According to GGA-PBEsol, a (001) slab of SnPd6Mg5 (P2/m) (t_film = 6.6 Å) has a surface energy σ of 1.28 J m⁻². At the GGA-PBEsol level, a (110) slab of CuPt5 (P4/mmm) (t_film = 3.9 Å) shows a surface energy σ of 2.24 J m⁻². At the r2SCAN+rVV10 level, the (010) surface of TaIr5 (Cmmm) (11.6 Å film) (remark: doubtful: it includes the strain energy of another functional's geometry) shows a surface energy σ of 3.22 J m⁻². At the r²SCAN level, a (010) slab of AlBN2 (Pc) (t_film = 16.9 Å) shows a surface energy σ of 2.42 J m⁻². According to DFT-LDA, a (100) slab of Ni2MoSi2 (P4/mbm) (t_film = 10.1 Å) (remark: doubtful: it includes the strain energy of another functional's geometry) has a surface energy σ of 2.70 J m⁻². According to HISS, a (110) slab of In2Au5 (C2/c) (t_film = 9.6 Å) (remark: doubtful: it includes the strain energy of another functional's geometry) has a surface energy σ of 0.80 J m⁻². According to GGA-PBEsol, a (100) slab of AlSc2N3 (P2_1/m) (t_film = 5.3 Å) has a surface energy σ of 3.57 J m⁻². According to HSE12, the (101) surface of RhCu (I41/amd) (9.9 Å film) (remark: doubtful: it includes the strain energy of another functional's geometry) has a surface energy σ of 1.97 J m⁻². According to HSE, a (100) slab of ScCaSe2 (P4/nmm) (t_film = 7.9 Å) (remark: doubtful: it includes the strain energy of another functional's geometry) has a surface energy σ of 0.78 J m⁻². At the r²SCAN level, a (11-20) slab of AgKF6 (R-3m) (t_film = 11.5 Å) shows a surface energy σ of 0.11 J m⁻². According to SevenNet-0 (machine-learned potential), a (11-20) slab of PtCo2Ir (R-3m) (t_film = 4.0 Å) has a surface energy σ of 2.47 J m⁻². According to SG4, a (10-10) slab of ZrMgSe2 (P6_3/mmc) (t_film = 9.6 Å) (remark: doubtful: it includes the strain energy of another functional's geometry) has a surface energy σ of 1.09 J m⁻². At the MS0 level, a (11-20) slab of HfTeH2 (R3m) (t_film = 10.6 Å) shows a surface energy σ of 0.59 J m⁻². According to r²SCAN, the (0001) surface of V3Zn3Al (P63/m) (8.7 Å film) has a surface energy σ of 1.76 J m⁻². According to SCAN, a (100) slab of Fr2AsOF5 (I4mm) (t_film = 6.4 Å) (remark: doubtful: it includes the strain energy of another functional's geometry) has a surface energy σ of 0.15 J m⁻². At the r2SCAN+D3(BJ)-ATM+SOC level, a (010) slab of Zn2Cd3S3Te2 (Cm) (t_film = 8.3 Å) (remark: doubtful: it includes the strain energy of another functional's geometry) shows a surface energy σ of 0.42 J m⁻². At the HSE12s+SOC level, a (11-20) slab of NbTaC2 (R3m) (t_film = 9.3 Å) (remark: doubtful: it includes the strain energy of another functional's geometry) shows a surface energy σ of 3.67 J m⁻². At the vdW-DF3-opt1 level, the (110) surface of LaYRuCu (F-43m) (9.8 Å film) (remark: doubtful: it includes the strain energy of another functional's geometry) shows a surface energy σ of 1.11 J m⁻². At the PET-MAD-S 1.6 (machine-learned potential) level, a (010) slab of HgMgSe2 (Cm) (t_film = 4.3 Å) shows a surface energy σ of 0.31 J m⁻². At the r²SCAN level, a (110) slab of NbCaO4 (P-1) (t_film = 3.7 Å) shows a surface energy σ of 0.60 J m⁻². According to vdW-DF2, the (010) surface of PbSnSSe (Cm) (18.8 Å film) (remark: doubtful: it includes the strain energy of another functional's geometry) has a surface energy σ of 0.37 J m⁻². According to GGA-PBEsol, a (11-20) slab of MoCrCN (P-3m1) (t_film = 4.1 Å) has a surface energy σ of 3.28 J m⁻². According to PBEsol+D3, the (001) surface of CaAuBiSe3 (P21/m) (9.5 Å film) (remark: doubtful: it includes the strain energy of another functional's geometry) has a surface energy σ of 0.56 J m⁻². According to PET-OMAD-S (machine-learned potential), the (110) surface of Sc4Zr (I4/m) (15.2 Å film) has a surface energy σ of 1.34 J m⁻².